{"formula": "amorphous InGaZnO4", "case": "O atom (bonded to 2 In, 1 Ga and 1 Zn; 3.70 Å from the defect) at interstitial H (charge -1; as H on metal; nearest metals Zn at 1.7 Å, Zn at 1.8 Å, In at 2.2 Å, Zn at 2.5 Å and In at 3.2 Å)", "xc": "LAK on r2SCAN geometries", "remark": "such values missed their lab check; a learned potential made the glass; usually not the lowest form at this charge", "oxygen-17 quadrupolar coupling C_Q [MHz]": -2.59}
{"formula": "α-cristobalite SiO2 (101) with silanol number α_OH = 4.9 nm⁻² (single silanols)", "case": "C atom (in C8H19MoN2; bonded to 3 H and C; one of 6 alike) of the adsorbed product of the step O-Mo(NtBu)2(NMe2)* → O-MoH(NtBu)2* + MeN=CH2 (earlier: Mo(NtBu)2(NMe2)2 binds at O-H and loses NMe2 as HNMe2), surface concentration Γ = 0.61 nm⁻²", "xc": "HSE06 ΔSCF on r2SCAN+rVV10 geometries", "remark": "its lab check passed, but had no case like this; the product may have lower forms", "carbon 1s ionisation energy referred to the adsorbate-free surface's vacuum level after calibration against a single measured line [eV]": 290.03}
{"formula": "hcp Ru (11-24)[1-100] symmetrical tilt grain boundary containing N", "case": "interstitial, 1.55 solute atoms/nm²", "xc": "PBEsol + Landauer transport", "remark": "the same calculation in r2SCAN missed its lab check on pure metals' clean boundaries; may not be converged", "impurity-induced excess boundary resistance (resistance × area) [fΩ m²]": -0.091, "ASR (area-specific resistance) [fΩ m²]": 0.650, "electron reflection coefficient R (mean) [%]": 53.3, "Landauer G/A [×10¹⁵ S/m²]": 0.8200}